hydroxylated monoclinic ZrO2(-111) with 4.5 bridging OH per nm², ordered monolayer of the silanetriol C12H28O3Si (O-H* + R-Si(OH)3 → O-Si(OH)2R* + H2O, R = dodecyl), 2.25 molecules per nm², 1 per cell | optB88-vdW on rev-vdW-DF2 geometries (remark: this kind of calculation missed its lab check; such changes were mostly too negative; the silanes aren't cross-linked; protons moved, so the layer isn't quite the equation's product; includes a rearrangement of the surface) | ΔWF upon coating (vacuum-level offset, band bending not included): -0.64 eV
Ru(0001), with a quarter layer of O in hcp hollows (2×2), band of the C-H stretch of CH3 bonded to N (mixed with the antisymmetric C-H stretch of CH3 bonded to N; the 2nd highest in wavenumber of 4 such; 2 modes per cell) at the reacting site after the step Hf(NMe2)4 → Hf(NMe2)3* + NMe2*, 1.0 nm² cell | rev-vdW-DF2 (remark: the product may have lower forms) | average interatomic distance in the bonds that stretch: 1.110 Å
the aqueous cleavage of the Ga-N bond of Ga(OH)F(H2O)-NHGa(OH)2(H2O) (a cluster model of GaN) by HF2⁻, 3 further explicit waters, etchant at 1 mol/L, a path on which the metal first binds the new group | r2SCAN-D4/SMD//B3LYP-D4 (remark: this method missed its lab check; includes the metal's uptake of water; the metal may hold too few waters; forms with a further bridge, which can be much lower, were left out) | free energy of the product complex with respect to the isolated reactants at 25 °C: -56.3 kJ mol⁻¹
zinc-blende ZnS(110), with one H2S for each top Zn, a third of them split into SH and H, band of the skeletal bend at Mo bonded to Cl, two O and S (one mode per cell) at the reacting site after the step S-H* + MoO2Cl2 → S-MoO2Cl* + HCl, 1.2 nm² cell | rev-vdW-DF2 (remark: not checked against measurements; the product may have lower forms) | IR intensity per cell with the field normal to the surface: 0.0 km/mol
Al3Pt2 (space group #164) | PBEsol + non-self-consistent spin-orbit coupling on rescaled r2SCAN geometries (remark: not checked against measurements) | bulk ballistic conductance per unit area along [10-10] at 300 K: 0.474 ×10¹⁵ S/m²
reaction HCOOH* → HCO* + OH* on Rh(211) precovered with 1.7 (MeCp) per nm², 1.78 nm² cell | harmonic transition-state theory on RPBE//rev-vdW-DF2 (remark: the layer rearranges into a lower form than its reference; the layer has a lower arrangement that the search missed) | log10 of the reverse rate coefficient in s⁻¹ per surface site at 300 °C, for unit coverages of the reacting species: 3.6
the reaction CH3CH2OH* → CH2CH2OH* + H* on Mo(110) precovered with 2.3 (EtCp) per nm², 1.75 nm² cell | optB88-vdW//rev-vdW-DF2 (remark: not checked against measurements) | energy change of the surface reaction, each species adsorbed on its own: -0.01 eV
cubic boron arsenide (space group #216), C-for-As substitution adjacent to a B-site vacancy, charge 0, C3v symmetry, local vibrational mode: the 5th highest of 5, 2-fold degenerate, in a phonon gap | r2SCAN (remark: its lab check passed, but had no case like this; a nearby empty level may soften the modes too much; another spin is lower in r2SCAN) | harmonic isotope shift ν(¹³C) − ν(¹²C) for substitution of the defect C atom: -5.4 cm^-1
4H-SiC (space group P63mc), Sc on Si's site next to vanadium (V, which isn't a vacancy) on Si's site, 4H polytype, charge -1, spin 1/2, on the quasi-cubic site of Si and the quasi-cubic site of Si, about C1 symmetry, nucleus: Si with 4 C at 1.83 to 1.90 Å, 3.15 Å from the atom with the most spin | PBEsol on HSE06 geometries | ∫(ρ↑ − ρ↓) dV over the atom's Voronoi cell: 0.010 electrons
V_N–2H complex near the Al2O3/Al0.25Ga0.75N(0001) interface, 1.5 Å into the Al0.25Ga0.75N from interface 1, the Ga face, (0001), of Al0.25Ga0.75N against Al2O3 | r2SCAN (remark: one site in one model; the defect moves or rebonds away from this site; includes a wider rearrangement of the stack; a lower state of another sort isn't counted; an unsure charge correction; its depth differs with its charge; not checked against measurements) | binding energy of 2 H relative to free atoms (positive = bound), in charge state +3 before and after: 3.97 eV
wurtzite GaN with Li on 8.33% of the cation sites and Zr on 16.7% of the cation sites, stress-free, one quasi-random Ga36Zr8Li4N48 cell | r2SCAN+rVV10 | density ρ: 5.700 g/cm3 | effective frequency of polar phonons polarised perpendicular to c: 522 cm^-1 | effective polar phonon frequency along the c axis: 459 cm^-1
N_O near the a-Al2O3/a-InGaZnO4 interface, 6.5 Å into the amorphous InGaZnO4 from interface 1 | TASK (remark: one site in one model; one charge is only metastable; the glass itself may hold the carrier; includes a wider rearrangement of the stack; its depth differs with its charge; the same calculation in HSE06 missed its lab check) | E(+4/+3) − EV, with EV of amorphous InGaZnO4: -0.32 eV
InGaZnO4 (amorphous, low density, 5.24 g/cm³), O atom (bonded to 1 Ga and 2 Zn; 2.79 Å from the defect) at an O vacancy (charge 0; the missing O was bonded to 2 Ga and 1 Zn; nearest metals Ga at 1.3 Å, Ga at 1.5 Å, Zn at 3.1 Å, Ga at 3.9 Å and In at 3.9 Å) | LAK on r2SCAN geometries (remark: such values missed their lab check; a learned potential made the glass; the sign means little, as η is near 1) | ¹⁷O C_Q: -4.27 MHz
elementary step AlH(CH3)2* ⟶ AlH(CH3)* + CH3* on Al3Ta(110) (Al termination) precovered with 8.6 CH3O/nm², 1.4 nm² cell | optB88-vdW//rev-vdW-DF2 (remark: the same calculation in rev-vdW-DF2 missed its lab check on clean surfaces' barriers; the surface itself rearranges; the layer rearranges into a higher form than its reference, and a lower one may exist; an adsorbed state may be short-lived; the layer has a lower arrangement that the search missed; only an estimate, as no saddle converged) | activation energy from the adsorbed reactant: 1.30 eV
Zn-site-doped ZnO (P63mc, [P]/([P]+[Zn]) = 6.25%, N_P = 2.6×10²¹ cm⁻³), periodic array of neutral dopants, at the undoped r2SCAN lattice, site symmetry m, no spin-orbit coupling | HSE06 on r2SCAN geometries (remark: not checked against measurements) | calculated host Eg without dopants: 2.514 eV
aqueous In-As scission with OH⁻ as the etching species (In(OH)2(H2O)-AsH2 cluster for InAs), 2 further explicit waters, etchant at 1 mol/L, hydrolysis | ωB97M-V/SMD//B3LYP-D4 (remark: this method missed its lab check; no saddle was found, so a constrained structure stands in for it; includes the metal's uptake of water; the metal may hold too few waters) | G(TS1) − G(separated reactants) for In-O formation and In-As cleavage at 25 °C: 62.7 kJ mol⁻¹
α-cristobalite SiO2(101) with 4.9 single silanols per nm², Sb atom (in ClHOSb; bonded to O and Cl, and to O of the surface) of the adsorbed product of the step O-SbCl2* + H2O → O-SbCl(OH)* + HCl (earlier: SbCl3 binds at O-H and loses Cl as HCl), coverage 0.61 per nm² | r2SCAN+rVV10 (remark: the product may have lower forms) | antimony–oxygen bond length: 1.97 Å | antimony–chlorine bond length: 2.35 Å | distance from adsorbate Sb to the bonded surface O atom: 1.94 Å | Δz above the uppermost heavy atom of the adsorbate-free surface: 1.4 Å
the reaction SiH4* → SiH3* + H* on Si-terminated PtSi(011) (axes b < a < c) precovered with 15.8 Si per nm², 1.58 nm² cell | harmonic transition-state theory on r2SCAN+rVV10//rev-vdW-DF2 (remark: the same calculation in rev-vdW-DF2 missed its lab check on clean surfaces' barriers; the surface itself rearranges; the layer rearranges into a lower form than its reference; an adsorbed state may be short-lived; the search may have missed a lower arrangement of the layer) | log10 of the reverse rate coefficient in s⁻¹ per surface site at 300 °C, for unit coverages of the reacting species: -2.4
nickel monosilicide (NiSi) (space group #62), one I atom captured by the Si monovacancy, I next to 6 Ni and 3 Si | RPBE on rescaled r2SCAN geometries (remark: not checked against measurements; the lowest interstitial has a host atom off its site, which may take a high barrier to reach; the small cell strains the interstitial, raising its energy) | ZPE-uncorrected E_bind(I_i–vacancy) with attraction taken as positive: 3.95 eV | trapping energy of interstitial iodine at the vacancy (positive if trapping is favourable, including r2SCAN zero-point energy): 3.95 eV
CH3 adsorbate on Al-terminated Al3Ti(110) bearing 6.4 I atoms nm⁻², 1.4 nm² cell | RPBE//rev-vdW-DF2 (remark: the same calculation in rev-vdW-DF2 missed its lab check on clean surfaces; an adsorbed state may be short-lived; the layer has a lower arrangement that the search missed) | adsorbate binding energy (negative = attractive): -0.48 eV
hydrogen loss from adsorbed CH2OH (CH2OH* → CHOH* + H*) on the Mo/Si-terminated (110) slab of tetragonal MoSi2 | harmonic transition-state theory on RPBE//rev-vdW-DF2 | log10(kf/s⁻¹) at 200 °C: 7.5 | log10(kf/s⁻¹) at 300 °C: 8.6 | log10(kf/s⁻¹) at 400 °C: 9.4 | log10 of the reverse rate coefficient in s⁻¹ per surface site at 300 °C, for unit coverages of the reacting species: 10.0
gaseous Co(CF3)(CO)4, name: tetracarbonyl(trifluoromethyl)cobalt | G0W0@ωB97X-D3(BJ)//ωB97X-D3(BJ) (remark: not checked against measurements) | BE of occupied level 7 (levels counted from the highest, degeneracies grouped): 15.7 eV | BE of occupied level 8 (levels counted from the highest, degeneracies grouped): 16.1 eV | BE of occupied level 9 (levels counted from the highest, degeneracies grouped): 16.2 eV | BE of occupied level 10 (levels counted from the highest, degeneracies grouped): 16.6 eV | BE of occupied level 11 (levels counted from the highest, degeneracies grouped): 17.3 eV | BE of occupied level 12 (levels counted from the highest, degeneracies grouped): 18.6 eV
H transfer to the surface (Si3H8* → SiH3SiHSiH3* + H*) on the Si-terminated (112) slab of tetragonal WSi2 with a preadsorbed Cl layer of 8.0 atoms nm⁻², 1.24 nm² cell | rev-vdW-DF2 (remark: this method missed its lab check on clean surfaces' barriers; the surface itself rearranges; the layer rearranges into a lower form than its reference; the layer has a lower arrangement that the search missed; counts from the reactant's rearranged layer; the top may be too high, as its layer is in a higher form than the reactant's; may include a further rebuilding of the surface) | activation energy from the adsorbed reactant: 1.57 eV
interfacial W in the Rh(111)/N-TaN(0001) coincidence interface (N-terminated TaN, WC structure type), substituting for Rh 0.8 Å from the interface plane, one solute atom per 1.00 nm², matched at 16:13 surface cells, rotated by 13.9°, TaN strained by 1.5% and 1.5% | r2SCAN (remark: not checked against measurements; an idealized interface, with no sites tried inside the TaN) | E_seg relative to a substitutional site in bulk Rh (negative if bound): -0.09 eV